First-principles data

- tetragonal La4Cu3Bi8 (P-4m2, no. 115), neutral Cu vacancy (site 1 of 3), 30-atom cell, from the pure elements: PBEsol defect formation energy -0.03 eV
- La8Ge5Sb (I-4), neutral La vacancy (3-fold site), 28-atom cell: r2SCAN (remark: doubtful) DOS within ~0.4 eV of EF 0.484 states/eV per atom
- tetragonal Nb3B2 (P4/mbm, no. 127), Sn replacing Nb (6-fold site), 1 in 18: r2SCAN lattice parameter along the a axis 6.226 angstrom, cell length c 3.313 angstrom, average nearest-neighbor distance at the 6-coordinate dopant site 2.588 angstrom, per-atom volume change ΔV/V0 1.216 %
- tetragonal Y3Cu2Al (110) (P4/mmm, no. 123), 4.9 Å film: r2SCAN DOS within ~0.2 eV of EF 1.121 states/eV per atom
- monoclinic LiRuPb2O6 (P2_1/c, no. 14), S replacing O (site 3 of 3), 1 in 24: MACE-MPA-0 (machine-learned potential) substitutional energy 1.77 eV
- monoclinic K2HgSeTe (P2_1/m, no. 11): PBEsol formation energy per atom -0.77 eV atom⁻¹
- cubic Ti3Ni (Pm-3n, no. 223), Co replacing Ni, 1 in 8: BEEF-vdW DOS within ~0.4 eV of EF 1.417 states/eV per atom
- monoclinic Pd5AuAl6 (P2/m, no. 10), Ag replacing Pd (site 2 of 3), 1 in 20: HISS DOS within ~0.4 eV of EF 0.219 states/eV per atom
- tetragonal Na3TaS4 (100) (I-42m, no. 121), 12.3 Å film: PBEsol E_vac − E_VBM 5.29 eV
- Ca2Mg3Zn (P63/mmc), neutral N interstitial, 36-atom cell, from the pure elements: SG4 (remark: doubtful: it includes the strain energy of another functional's geometry) defect formation energy -0.83 eV
- orthorhombic Ta4Nb3W3 (Amm2, no. 38): r2SCAN+SOC (remark: doubtful: it includes the strain energy of another functional's geometry) formation energy per atom -0.04 eV atom⁻¹
- trigonal BaBi2O6 (11-20) (P-31m, no. 162), 5.6 Å film: N12-SX EA 5.26 eV
- Cs2TeO2F4 (C2/m), neutral Cs vacancy, 36-atom cell: B3LYP calculated maximum bandgap in the neighbourhood of the Fermi energy 4.496 eV, calculated energy of the lowest unoccupied state relative to the highest occupied state 0.362 eV, net spin magnetization integrated over the cell 1 μ_B, maximum local spin moment 0.278 μ_B
- trigonal MgSnCoF6 (P312, no. 149): PBEsol net magnetization 0.33 Bohr magnetons per atom
- tetragonal Ta2CrPd9 (P4/mmm, no. 123), neutral Pd vacancy (site 1 of 4), 24-atom cell, from the pure elements: PET-OMat-S (machine-learned potential) defect formation energy 2.12 eV
- tetragonal ScAu4 (001) (I4/m, no. 87), 8.1 Å film: HSE03 DOS within ~0.2 eV of EF 0.490 states/eV per atom